Simulation summary

DFT (LDA) predicts that intermetallic TaNbPd4 (No. 47) (remark: doubtful: it includes the strain energy of another functional's geometry) has a formation energy of -0.47 eV per atom.
PET-OMAD-S+D3(BJ) (machine-learned potential) gives MgZn2PBr3 (No. 6) an atomic volume of 25.0 Å³/atom.
DFT-PBEsol gives WVSi2 (P-6m2) (remark: doubtful: two programs disagree under PBEsol) an ab-plane electron-phonon resistivity at 300 K of 20.12 uOhm cm and a λ of 0.376.
DFT (r2SCAN) predicts that V2Nb2CN3 (No. 99) (lattice parameters set to Ti2Nb2CN3 values) has an average distance from each atom to its closest neighbor of 2.089 Å and a ⟨d_NN⟩ (V site, 6-fold coordination) of 2.155 Å.
MACE-MPA-0 (machine-learned potential) gives YCd2PO6 (No. 148) an atomic volume of 11.7 Å³/atom.
MACE-MPA-0 (machine-learned potential) predicts that Ni3C (R-3c) (remark: without LO-TO splitting) has a highest-frequency Γ mode without LO–TO splitting of 612 cm^-1.
r²SCAN+rVV10 predicts that ZrPt2S2Se4 (No. 156) (+1.5% [11-20]/[1-100] shear strain) has a DOS near E_F (about ±0.2 eV) of 0.103 states/eV per atom, a strain energy of 0.870 meV/atom and a τ of 0.857 GPa.
DFT-PBEsol gives Mo3Ru2Cu (P4/mmm) an elastic stiffness constant C33 of 354.9 GPa, an elastic stiffness constant C44 of 152.7 GPa, an isotropically averaged Drude plasma energy of 7.236 eV, a ħω_p,ab of 8.094 eV, an unscreened plasma frequency along c of 5.105 eV and a direction-averaged ρλ of 5.552 10⁻¹⁶ Ω m².
hybrid DFT (HSE06) predicts that Mg2SnS3O (No. 8) (+1.8% [001]/[010] shear strain) (remark: without LO-TO splitting) has a highest-frequency Γ mode without LO–TO splitting of 573 cm^-1.
optB88-vdW gives intermetallic W2NiPt (No. 47) a formation energy of -0.07 eV per atom.
PET-OMat-S (machine-learned potential) gives SrRuCuSi2 (I-4m2) a minimum optical phonon frequency ω_min at the Γ point (imaginary modes negative) of 137.3 cm^-1.
rVV10 gives W3MoS3Se5 (No. 156) (+2% (0001) biaxial strain) a minimum optical phonon frequency ω_min at the Γ point (imaginary modes negative) of 15.03 cm^-1.